First-principles data

formula, space group, case, functional, result
Hf7ZrC4N16, #156, -, r²SCANh, theoretical band gap in the presence of spin-orbit coupling 3.38 eV; density ρ 7.79 g/cc; energy relative to competing phases 0 meV atom⁻¹
Zn3TeSe2, #9, beryllium at an interstitial site, "the study of a defect (r²SCAN+rVV10, against HSE06's band edges)", "E_f(defect) at E_F = (E_V + E_C)/2 for the most favorable chemical potentials 2.33 eV; formation energy of the interstitial with the Fermi level at midgap, referenced to the pure element 2.10 eV"
Ag4NaF5, #87, -, HSE06, theoretical energy band gap 1.75 eV
Ru2TaSc(331) surface, #225, -, r²SCAN+rVV10, surface energy σ 3.03 J m-2
NbBi3O7, #20, -, r2SCAN, ε_STH − ε_VBM 1.26 eV; E_ST(h⁺) 0.50 eV
Ag3Ge5P6, #217, -, HSE06, formation energy per atom -0.06 eV/atom
NiTe7Se8O32, #1, -, r2SCAN, B_0 32 GPa
AlAg2BS4, #82, -, r²SCAN+rVV10, B_0 86 GPa
Sc6CN2, #12, -, the RPA on formation and cohesion (on r²SCAN's orbitals), formation energy in the random phase approximation -1.10 eV/atom; cohesive energy E_coh from ACFDT-RPA 5.57 eV/atom
In2BaSb4, #14, -, r²SCAN+rVV10, total magnetic moment per atom 0.00 μ_B/atom
UCd3O6, #14, -, r2SCAN, V/N 13.6 Å^3/atom
Ni3AuSi6, R-3m, -, r2SCAN, mean E_vac for a set of vacancies 1.15 eV